MgB2O4 in Pbcn by DD-r²SCANH -> offset of the lowest direct gap above the band gap computed with DD-r²SCANH 0.30 eV